Relaxed structures from a DFT study of these cases:
- an As vacancy with added 2 H near the interface of Al2O3 on Ga-terminated GaAs(001)
- an As vacancy near the interface of Al2O3 on Ga-terminated GaAs(001)

They can include metastable forms and reference structures, such as a clean host or a free molecule. Learned potentials proposed many of the starting structures, and made any amorphous part.

A periodic cell (Al56As47Ga56H4O95, charge +3), relaxed in r2SCAN:
258
Lattice="11.3358 0 0 0 11.3358 0 -0.0466 0.1965 31.2178" pbc="T T T"
Ga 8.656 8.702 0.147
Ga 8.158 2.737 0.239
Ga 2.571 8.821 0.225
O 1.702 4.08 0.287
Ga 5.785 5.506 0.313
Ga 0.128 11.25 0.3
Ga 5.27 0.469 0.479
Ga 2.858 2.899 0.984
As 9.813 4.287 1.366
As 1.255 7.147 1.458
As 7.062 7.266 1.477
As 4.1 10.055 1.698
As 9.895 10.053 1.732
As 1.337 1.319 1.913
As 6.967 1.459 1.867
As 4.368 4.441 1.948
Ga 8.461 5.739 2.891
Ga 11.22 2.968 2.963
Ga 2.687 5.843 3.011
Ga 11.3 8.53 3.033
Ga 5.611 8.603 2.983
Ga 8.454 0.043 3.177
Ga 5.705 2.964 3.311
Ga 2.792 11.341 3.29
As 1.334 4.341 4.423
As 9.859 7.115 4.423
As 4.169 7.216 4.438
As 9.857 1.556 4.487
As 7.146 4.427 4.547
As 7.01 9.951 4.507
As 4.215 1.501 4.596
As 1.335 9.908 4.568
Ga 11.268 0.094 5.894
Ga 2.741 2.944 5.916
Ga 11.279 5.741 5.885
Ga 5.599 5.798 5.876
Ga 8.455 8.531 5.887
Ga 5.643 0.065 5.962
Ga 8.485 2.951 5.959
Ga 2.798 8.563 5.966
As 1.358 1.486 7.324
As 7.064 1.507 7.336
As 4.206 4.351 7.293
As 1.372 7.132 7.331
As 7.026 7.162 7.329
As 9.873 9.977 7.29
As 9.905 4.339 7.356
As 4.218 9.987 7.355
Ga 8.49 0.076 8.734
Ga 5.606 2.921 8.735
Ga 11.295 8.581 8.744
Ga 2.791 0.076 8.755
Ga 11.286 2.897 8.772
Ga 2.801 5.74 8.757
Ga 8.454 5.754 8.753
Ga 5.628 8.579 8.78
As 1.39 4.309 10.135
As 7.056 4.308 10.144
As 7.082 10.002 10.135
As 4.211 1.488 10.152
As 9.898 1.453 10.182
As 4.199 7.168 10.185
As 9.876 7.169 10.157
As 1.389 9.984 10.17
Ga 5.683 0.091 11.546
Ga 11.315 5.737 11.547
Ga 0.019 0.076 11.636
Ga 2.76 2.889 11.575
Ga 8.437 2.865 11.588
Ga 5.645 5.736 11.564
Ga 8.515 8.649 11.586
Ga 2.757 8.56 11.651
As 4.19 4.312 12.913
As 9.941 4.255 12.905
As 7.109 7.181 12.945
As 7.028 1.474 13.022
As 4.257 10.044 12.972
As 9.949 10.007 13.036
As 1.413 1.497 13.07
As 1.329 7.098 13.055
Ga 5.328 8.257 14.199
Ga 8.575 5.711 14.265
Ga 5.49 2.877 14.38
Ga 2.798 5.641 14.428
Ga 8.425 11.341 14.431
Ga 2.929 0.137 14.489
Ga 11.261 2.908 14.489
Ga -0.012 8.598 14.532
H 7.529 10.253 15.09
As 6.966 4.432 15.485
As 1.596 9.955 15.799
As 9.784 1.511 15.899
As 1.435 4.22 15.934
As 9.855 6.985 15.873
As 4.015 7.172 15.868
As 4.183 1.61 16.025
Ga 0.158 0.138 17.01
Ga 8.22 3.133 17.02
Ga 5.558 5.707 17.014
H 6.885 10.704 17.038
Ga 0.32 5.939 17.254
Ga 5.884 0.478 17.372
Ga 2.391 2.656 17.656
Ga 2.618 8.658 17.779
H 4.907 4.615 17.922
Ga 8.539 6.458 17.885
O 0.964 7.65 17.896
O 6.995 2.058 17.989
O 6.711 6.857 17.999
O 1.265 1.179 18.193
O 8.851 4.505 18.23
O 11.175 10.272 18.414
O 4.336 8.38 18.597
O 4.687 11.326 18.726
O 0.039 5.115 18.886
Al 11.102 8.566 18.856
O 2.827 3.845 19.03
O 9.584 7.552 19.053
O 2.352 9.956 19.243
Al 5.828 7.589 19.51
Al 10.049 4.062 19.645
Al 1.104 11.246 19.57
Al 7.323 2.35 19.695
Al 4.091 9.732 19.804
O 9.067 2.425 20.021
Al 4.34 4.05 20.14
Al 1.394 4.787 20.149
Al 5.074 0.784 20.197
O 6.359 3.798 20.157
O 4.899 6.02 20.212
O 6.804 0.761 20.338
O 0.291 3.208 20.333
O 1.895 6.646 20.31
O 6.07 9.338 20.312
O 7.318 6.928 20.443
O 0 8.652 20.634
Al 8.882 7.649 20.715
O 10.834 11.359 20.659
O 4.307 2.251 20.79
O 9.022 4.958 20.887
Al 7.19 5.225 20.879
O 1.82 0.873 21.003
O 8.742 9.375 21.046
Al 3.477 6.704 21.071
Al 9.685 1.247 21.187
O 3.901 8.434 21.158
Al 7.304 10.468 21.154
O 3.033 4.672 21.299
O 4.221 10.989 21.251
Al 0.592 7.122 21.443
Al 0.861 2.221 21.633
O 0.272 5.341 21.623
Al 10.383 9.897 21.568
Al 3.302 1.209 21.917
O 8.545 0.314 22.1
O 9.864 7.153 22.148
Al 4.979 9.3 22.32
Al 9.988 5.271 22.437
O 10.689 1.908 22.516
O 6.743 5.236 22.578
O 2.148 2.715 22.801
O 6.467 10.341 22.787
O 3.536 6.568 22.936
O 6.026 7.886 23.047
Al 2.967 4.476 23.059
O 1.042 7.69 23.061
O 6.656 2.124 23.246
O 8.997 3.867 23.312
O 10.765 9.764 23.282
Al 5.367 6.202 23.37
O 3.972 0.842 23.51
Al 7.211 3.804 23.54
O 4.614 4.381 23.638
O 3.702 9.397 23.648
Al 7.663 0.333 23.695
Al 2.629 7.912 23.85
Al 10.644 7.598 23.862
Al 9.821 2.449 23.966
O 10.658 5.801 24.054
Al 7.154 8.817 24.112
O 1.472 0.692 24.278
Al 5.343 1.61 24.29
O 8.268 10.166 24.487
Al 0.363 10.673 24.483
Al 3.061 10.891 24.512
Al 1.525 2.555 24.628
O 2.011 4.42 24.569
O 8.753 7.787 24.709
O 8.749 1.375 24.796
O 11.139 3.057 24.936
O 5.278 6.289 25.115
O 1.743 9.699 25.061
O 6.43 0.468 25.186
O 6.801 4.219 25.177
Al 4.995 4.45 25.438
Al 10.854 4.767 25.421
O 4.691 2.641 25.534
O 2.296 7.173 25.507
Al 9.462 9.386 25.516
O 11.002 8.191 25.574
O 6.126 8.948 25.634
O 10.58 10.787 25.829
Al 2.224 5.444 26.036
O 3.984 11.391 25.976
O 9.377 5.122 26.338
Al 1.312 8.465 26.27
Al 7.788 1.144 26.396
O 2.023 2.299 26.386
Al 5.846 7.334 26.378
Al 5.647 10.515 26.38
Al 8.943 7.086 26.518
Al 3.705 1.736 26.623
Al 7.596 4.561 26.73
O 3.731 4.847 26.669
O 0.611 5.202 26.756
O 7.326 6.495 26.853
O 7.927 2.771 27.022
O 8.851 8.908 27.103
O 4.592 7.218 27.604
Al 10.535 11.091 27.558
O 6.673 11.495 27.603
O 9.066 0.68 27.803
Al 0.861 2.296 27.789
O 6.035 4.508 27.809
O 2.086 9.006 27.786
O 4.836 9.821 27.862
O 0.699 0.55 28.03
O 10.67 3.153 27.992
O 9.95 6.913 27.997
Al 10.399 5.165 28.101
O 4.349 1.68 28.238
Al 4.497 5.522 28.278
Al 9.01 2.641 28.418
Al 3.747 8.529 28.412
O 11.004 9.693 28.502
O 8.62 4.502 28.747
Al 9.652 8.546 28.758
Al 4.826 11.308 28.77
Al 1.42 10.353 28.916
O 1.848 2.825 29.149
O 3.052 5.348 29.179
Al 7.688 11.452 29.204
Al 6.948 4.859 29.289
O 3.023 11.281 29.307
Al 3.134 1.711 29.546
O 0.097 5.337 29.589
O 5.696 6.048 29.731
O 8.422 9.842 29.712
Al 1.706 4.559 29.82
O 8.282 1.843 29.875
O 3.54 8.46 30.097
O 6.009 11.446 30.084
H 10.765 0.97 30.405
O 9.777 7.724 30.471
O 1.164 10.133 30.705
O 6.9 4.228 30.932
O 3.937 1.967 31.074
Ga 10.847 6.263 31.121

A periodic cell (Al56As47Ga56H4O95, charge +2, net moment 1 μB), relaxed in r2SCAN:
258
Lattice="11.3358 0 0 0 11.3358 0 -0.0466 0.1965 31.2178" pbc="T T T"
Ga 8.65 8.697 0.151
Ga 2.566 8.819 0.233
Ga 8.154 2.734 0.253
O 1.715 4.087 0.266
Ga 5.778 5.499 0.324
Ga 0.117 11.249 0.307
Ga 5.261 0.467 0.484
Ga 2.849 2.898 0.984
As 9.803 4.287 1.376
As 1.246 7.149 1.468
As 7.049 7.263 1.481
As 4.089 10.054 1.704
As 9.879 10.054 1.736
As 1.321 1.326 1.912
As 6.954 1.456 1.874
As 4.354 4.438 1.956
Ga 8.443 5.734 2.901
Ga 11.203 2.962 2.978
Ga 2.674 5.838 3.027
Ga 11.278 8.527 3.041
Ga 5.591 8.597 2.992
Ga 8.433 0.037 3.19
Ga 5.685 2.957 3.323
Ga 2.768 11.339 3.291
As 1.308 4.342 4.439
As 9.83 7.116 4.434
As 9.829 1.558 4.5
As 4.143 7.221 4.456
As 6.977 9.949 4.52
As 4.183 1.501 4.606
As 7.118 4.427 4.558
As 1.303 9.915 4.575
Ga 11.237 0.091 5.904
Ga 2.712 2.94 5.928
Ga 11.247 5.741 5.894
Ga 5.569 5.793 5.886
Ga 8.419 8.525 5.896
Ga 5.601 0.06 5.973
Ga 8.454 2.948 5.968
Ga 2.761 8.566 5.972
As 1.314 1.493 7.343
As 7.02 1.507 7.344
As 4.165 4.355 7.309
As 1.324 7.145 7.345
As 6.982 7.164 7.348
As 9.827 9.982 7.3
As 9.862 4.347 7.373
As 4.159 9.998 7.377
Ga 8.438 0.07 8.734
Ga 5.563 2.912 8.739
Ga 2.73 0.08 8.784
Ga 11.244 2.904 8.781
Ga 2.76 5.752 8.757
Ga 8.411 5.753 8.77
Ga 5.572 8.578 8.786
Ga 11.242 8.587 8.754
As 1.338 4.331 10.143
As 7.02 10.012 10.144
As 4.16 1.497 10.176
As 9.834 1.457 10.192
As 6.989 4.314 10.158
As 4.139 7.178 10.198
As 9.816 7.191 10.182
As 1.314 9.985 10.209
Ga 11.263 5.753 11.549
Ga 2.708 2.908 11.573
Ga 8.387 2.878 11.579
Ga 5.593 5.757 11.574
Ga 8.375 8.601 11.605
Ga 5.574 11.367 11.562
Ga 11.266 0.081 11.655
Ga 2.717 8.576 11.674
As 9.88 4.275 12.912
As 4.117 4.35 12.919
As 6.898 1.499 13.034
As 6.968 7.19 12.986
As 4.218 9.98 13.015
As 1.35 1.513 13.063
As 1.262 7.125 13.067
As 9.819 9.977 13.098
Ga 8.505 5.759 14.227
Ga 8.624 0.378 14.295
Ga 2.894 0.142 14.424
Ga 5.407 2.949 14.405
Ga 2.77 5.713 14.431
Ga 11.272 2.983 14.469
Ga 5.558 8.545 14.525
Ga 11.284 8.61 14.566
H 6.543 9.409 15.357
As 6.923 4.474 15.496
As 1.579 9.977 15.777
As 1.435 4.25 15.929
As 9.829 6.972 15.869
As 3.997 7.201 15.864
As 4.117 1.627 16.006
As 9.829 1.625 15.989
H 7.059 11.043 16.617
Ga 0.186 0.139 17
Ga 8.177 3.209 17.034
Ga 5.514 5.747 17.035
Ga 5.928 0.566 17.243
Ga 0.311 5.945 17.246
Ga 2.379 2.682 17.635
Ga 2.685 8.585 17.688
Ga 8.543 6.488 17.883
O 0.979 7.646 17.879
O 6.987 2.1 18.007
H 4.954 4.622 17.99
O 6.718 6.869 18.011
O 1.27 1.194 18.189
O 8.849 4.533 18.252
O 11.187 10.283 18.414
O 4.387 8.357 18.613
O 4.846 11.256 18.622
Al 11.14 8.574 18.844
O 0.045 5.123 18.889
O 2.817 3.87 19.014
O 9.61 7.572 19.05
O 2.388 9.961 19.177
Al 5.859 7.582 19.52
Al 1.135 11.242 19.544
Al 10.067 4.068 19.646
Al 7.346 2.36 19.713
Al 4.089 9.704 19.779
O 9.092 2.428 20.02
Al 5.122 0.762 20.091
Al 4.37 4.064 20.091
Al 1.416 4.785 20.131
O 6.397 3.809 20.18
O 4.937 6.033 20.225
O 6.843 0.758 20.337
O 0.31 3.209 20.331
O 1.918 6.639 20.299
O 7.361 6.929 20.445
O 6.091 9.316 20.384
O 0.04 8.659 20.625
O 4.341 2.236 20.681
Al 8.917 7.664 20.711
O 10.865 11.366 20.659
O 9.057 4.955 20.902
Al 7.231 5.23 20.89
O 1.851 0.874 20.982
Al 3.498 6.701 21.062
O 8.776 9.388 21.053
Al 9.716 1.253 21.187
O 3.888 8.438 21.155
Al 7.337 10.482 21.171
O 4.247 11.002 21.164
O 3.078 4.67 21.281
Al 0.62 7.121 21.434
Al 0.895 2.219 21.624
O 0.31 5.338 21.63
Al 10.425 9.901 21.559
Al 3.363 1.201 21.843
O 8.572 0.331 22.109
O 9.905 7.16 22.14
Al 5.033 9.281 22.273
Al 10.025 5.273 22.439
O 10.722 1.912 22.516
O 6.784 5.248 22.589
O 2.179 2.727 22.783
O 6.493 10.35 22.798
O 3.562 6.569 22.927
Al 2.997 4.477 23.041
O 6.059 7.885 23.041
O 1.072 7.697 23.051
O 6.685 2.134 23.246
O 9.028 3.872 23.322
O 10.795 9.773 23.277
Al 5.394 6.203 23.362
O 4.009 0.844 23.452
Al 7.241 3.812 23.547
O 4.645 4.386 23.624
O 3.744 9.406 23.613
Al 7.69 0.346 23.701
Al 2.663 7.926 23.83
Al 10.678 7.607 23.854
Al 9.851 2.45 23.965
O 10.684 5.811 24.056
Al 7.173 8.834 24.108
O 1.506 0.7 24.263
Al 5.36 1.612 24.273
O 8.294 10.177 24.49
Al 0.397 10.681 24.476
Al 3.096 10.899 24.466
Al 1.554 2.566 24.612
O 2.045 4.425 24.556
O 8.779 7.796 24.705
O 8.777 1.384 24.802
O 11.168 3.064 24.932
O 1.782 9.701 25.029
O 5.296 6.296 25.106
O 6.452 0.481 25.182
O 6.818 4.222 25.182
Al 5.011 4.454 25.427
Al 10.867 4.772 25.421
O 4.694 2.644 25.511
O 2.325 7.181 25.492
Al 9.492 9.393 25.51
O 11.033 8.205 25.562
O 6.143 8.958 25.63
O 10.615 10.792 25.825
O 4.007 11.401 25.938
Al 2.244 5.452 26.024
Al 1.344 8.476 26.248
O 9.39 5.127 26.337
Al 7.806 1.148 26.399
O 2.037 2.302 26.375
Al 5.859 7.342 26.369
Al 5.661 10.526 26.374
Al 8.954 7.097 26.513
Al 3.716 1.737 26.607
Al 7.609 4.566 26.739
O 3.75 4.854 26.658
O 0.631 5.208 26.746
O 7.338 6.504 26.848
O 7.935 2.775 27.025
O 8.873 8.919 27.095
O 4.608 7.23 27.598
Al 10.55 11.097 27.555
O 6.689 11.496 27.599
O 9.082 0.687 27.797
Al 0.87 2.304 27.776
O 6.043 4.517 27.807
O 2.094 9.02 27.77
O 4.835 9.834 27.848
O 0.711 0.559 28.026
O 10.676 3.16 27.986
O 9.959 6.922 27.99
Al 10.402 5.173 28.101
O 4.353 1.678 28.225
Al 4.503 5.532 28.272
Al 9.018 2.643 28.422
Al 3.751 8.536 28.405
O 11.012 9.702 28.507
O 8.62 4.51 28.74
Al 9.66 8.553 28.762
Al 4.825 11.31 28.774
Al 1.427 10.357 28.921
O 1.861 2.84 29.13
O 3.035 5.38 29.14
Al 7.691 11.454 29.208
Al 6.946 4.858 29.295
O 3.025 11.289 29.303
Al 3.138 1.72 29.538
O 0.093 5.342 29.588
O 5.684 6.038 29.736
O 8.423 9.841 29.708
Al 1.709 4.574 29.805
O 8.283 1.845 29.874
O 3.527 8.479 30.086
O 6.009 11.447 30.082
H 10.759 0.956 30.396
O 9.774 7.724 30.468
O 1.166 10.14 30.707
O 6.897 4.222 30.932
O 3.935 1.971 31.066
Ga 10.845 6.26 31.132

A periodic cell (Al56As47Ga56H4O95, charge +2, net moment 1 μB), relaxed in r2SCAN:
258
Lattice="11.3358 0 0 0 11.3358 0 -0.0466 0.1965 31.2178" pbc="T T T"
Ga 8.164 2.739 0.248
Ga 8.662 8.701 0.154
Ga 2.573 8.82 0.232
O 1.719 4.085 0.272
Ga 5.79 5.503 0.322
Ga 0.13 11.252 0.307
Ga 5.272 0.47 0.486
Ga 2.862 2.902 0.987
As 9.817 4.287 1.373
As 1.261 7.147 1.464
As 7.066 7.265 1.479
As 4.105 10.054 1.7
As 9.899 10.055 1.734
As 1.34 1.324 1.912
As 6.971 1.457 1.869
As 4.372 4.439 1.954
Ga 8.464 5.737 2.898
Ga 11.224 2.964 2.972
Ga 2.694 5.842 3.021
Ga 11.302 8.53 3.038
Ga 5.614 8.602 2.988
Ga 8.458 0.042 3.183
Ga 5.709 2.962 3.318
Ga 2.793 11.342 3.289
As 1.336 4.342 4.43
As 9.859 7.116 4.428
As 4.171 7.219 4.447
As 9.856 1.558 4.494
As 7.01 9.952 4.511
As 4.215 1.502 4.6
As 7.146 4.428 4.553
As 1.334 9.913 4.571
Ga 11.27 0.093 5.896
Ga 2.745 2.943 5.918
Ga 11.281 5.742 5.885
Ga 5.601 5.797 5.878
Ga 8.455 8.531 5.888
Ga 5.643 0.066 5.963
Ga 8.487 2.951 5.961
Ga 2.798 8.566 5.965
As 1.355 1.491 7.33
As 7.06 1.511 7.341
As 4.203 4.355 7.299
As 1.368 7.139 7.335
As 7.022 7.166 7.335
As 9.869 9.981 7.294
As 9.902 4.345 7.361
As 4.214 9.993 7.359
Ga 8.488 0.078 8.73
Ga 5.603 2.922 8.735
Ga 8.452 5.756 8.75
Ga 11.292 8.584 8.742
Ga 2.79 0.079 8.753
Ga 11.285 2.901 8.769
Ga 2.798 5.745 8.753
Ga 5.625 8.582 8.777
As 1.384 4.319 10.138
As 7.048 4.317 10.147
As 7.074 10.011 10.137
As 4.201 1.495 10.157
As 9.891 1.461 10.183
As 4.194 7.174 10.188
As 9.868 7.176 10.162
As 1.383 9.99 10.173
Ga 5.676 0.093 11.541
Ga 11.308 5.742 11.543
Ga 0.013 0.084 11.626
Ga 2.755 2.898 11.57
Ga 8.431 2.869 11.578
Ga 5.639 5.743 11.559
Ga 2.751 8.564 11.644
Ga 8.505 8.655 11.582
As 4.181 4.323 12.917
As 9.929 4.263 12.905
As 7.017 1.484 13.02
As 7.097 7.191 12.954
As 4.249 10.048 12.976
As 9.939 10.018 13.035
As 1.405 1.506 13.068
As 1.32 7.105 13.057
Ga 5.317 8.264 14.207
Ga 8.565 5.716 14.258
Ga 5.487 2.886 14.368
Ga 2.788 5.647 14.419
Ga 8.412 11.348 14.418
Ga 2.92 0.145 14.475
Ga 11.25 2.91 14.478
Ga -0.014 8.612 14.516
H 7.506 10.268 15.08
As 6.96 4.437 15.491
As 1.585 9.973 15.796
As 9.773 1.515 15.9
As 1.427 4.222 15.929
As 9.85 6.991 15.868
As 3.998 7.172 15.883
As 4.181 1.613 16.02
Ga 0.148 0.146 16.999
Ga 8.215 3.132 17.012
Ga 5.553 5.711 17.01
H 6.889 10.702 17.06
Ga 0.314 5.942 17.242
Ga 5.879 0.478 17.36
Ga 2.389 2.662 17.639
Ga 2.63 8.651 17.739
H 4.919 4.623 17.944
Ga 8.539 6.465 17.869
O 0.967 7.65 17.891
O 6.987 2.059 17.99
O 6.71 6.862 18.003
O 1.259 1.187 18.188
O 8.844 4.507 18.232
O 11.168 10.279 18.411
O 4.345 8.385 18.604
O 4.689 11.315 18.723
Al 11.109 8.571 18.845
O 0.035 5.121 18.883
O 2.818 3.848 19.027
O 9.586 7.559 19.048
O 2.344 9.956 19.228
Al 5.829 7.592 19.507
Al 10.044 4.068 19.636
Al 1.103 11.25 19.553
Al 7.321 2.353 19.691
Al 4.069 9.732 19.799
O 9.064 2.428 20.022
Al 4.341 4.052 20.125
Al 1.393 4.788 20.135
Al 5.075 0.78 20.187
O 6.36 3.802 20.161
O 4.907 6.03 20.217
O 6.804 0.762 20.341
O 0.286 3.212 20.33
O 1.897 6.643 20.303
O 7.322 6.936 20.445
O 6.061 9.335 20.352
O 0.004 8.653 20.627
Al 8.887 7.656 20.707
O 10.835 11.365 20.657
O 4.309 2.251 20.776
O 9.024 4.962 20.886
Al 7.192 5.231 20.875
O 1.821 0.877 20.995
O 8.746 9.382 21.047
Al 3.477 6.705 21.066
Al 9.687 1.252 21.185
O 3.876 8.439 21.16
Al 7.309 10.476 21.161
O 4.218 10.993 21.248
O 3.043 4.675 21.294
Al 0.597 7.123 21.434
Al 0.863 2.225 21.625
O 0.277 5.343 21.622
Al 10.392 9.899 21.559
Al 3.305 1.213 21.907
O 8.546 0.323 22.103
O 9.868 7.158 22.143
Al 4.99 9.302 22.295
Al 9.992 5.276 22.431
O 10.693 1.911 22.514
O 6.749 5.242 22.576
O 2.151 2.72 22.794
O 6.473 10.346 22.797
O 3.54 6.568 22.934
O 6.029 7.89 23.042
Al 2.975 4.482 23.053
O 1.047 7.694 23.054
O 6.662 2.131 23.247
O 9.002 3.872 23.311
O 10.77 9.77 23.276
Al 5.372 6.207 23.364
O 3.976 0.852 23.503
Al 7.216 3.811 23.539
O 4.621 4.382 23.635
O 3.714 9.403 23.639
Al 7.668 0.342 23.698
Al 2.637 7.92 23.839
Al 10.649 7.603 23.855
Al 9.827 2.454 23.963
O 10.661 5.807 24.05
Al 7.152 8.834 24.105
O 1.478 0.696 24.272
Al 5.346 1.617 24.288
O 8.274 10.175 24.489
Al 0.369 10.677 24.477
Al 3.07 10.895 24.5
Al 1.53 2.56 24.621
O 2.018 4.424 24.563
O 8.759 7.795 24.705
O 8.757 1.381 24.796
O 11.145 3.063 24.932
O 1.751 9.702 25.049
O 5.286 6.295 25.109
O 6.435 0.476 25.185
O 6.808 4.224 25.177
Al 5.002 4.455 25.436
Al 10.857 4.773 25.418
O 4.696 2.645 25.533
O 2.303 7.178 25.499
Al 9.468 9.39 25.513
O 11.009 8.196 25.567
O 6.129 8.956 25.631
O 10.589 10.789 25.825
Al 2.229 5.45 26.031
O 3.989 11.395 25.968
O 9.38 5.127 26.334
Al 1.319 8.47 26.261
Al 7.795 1.145 26.397
O 2.027 2.302 26.38
Al 5.852 7.34 26.372
Al 5.651 10.523 26.381
Al 8.947 7.093 26.515
Al 3.708 1.738 26.62
Al 7.602 4.565 26.733
O 3.737 4.854 26.661
O 0.615 5.207 26.75
O 7.33 6.501 26.849
O 7.928 2.774 27.02
O 8.857 8.913 27.1
O 4.6 7.226 27.599
Al 10.541 11.094 27.555
O 6.684 11.495 27.6
O 9.075 0.686 27.797
Al 0.864 2.299 27.784
O 6.035 4.514 27.803
O 2.089 9.012 27.777
O 4.836 9.829 27.859
O 0.704 0.554 28.025
O 10.671 3.157 27.987
O 9.953 6.918 27.992
Al 10.399 5.17 28.101
O 4.351 1.68 28.235
Al 4.497 5.53 28.274
Al 9.012 2.642 28.417
Al 3.747 8.533 28.408
O 11.008 9.695 28.499
O 8.615 4.507 28.735
Al 9.654 8.55 28.762
Al 4.822 11.309 28.778
Al 1.422 10.354 28.92
O 1.855 2.833 29.138
O 3.032 5.374 29.145
Al 7.69 11.454 29.208
Al 6.943 4.855 29.29
O 3.021 11.287 29.305
Al 3.135 1.717 29.547
O 0.093 5.338 29.588
O 5.683 6.036 29.733
O 8.426 9.843 29.71
Al 1.706 4.569 29.811
O 8.283 1.846 29.872
O 3.535 8.473 30.09
O 6.011 11.447 30.083
H 10.772 0.964 30.399
O 9.781 7.725 30.469
O 1.167 10.133 30.704
O 6.904 4.225 30.929
O 3.943 1.97 31.069
Ga 10.852 6.263 31.131
